Co8 Ga1 Hf3 (space group R3m) by r2SCAN => shear modulus 57 GPa, Young's modulus 154 GPa
ordered AgBTe<sub>0.5</sub>S<sub>1.5</sub> (space group C2) by r2SCAN => net moment 0.0 μB per atom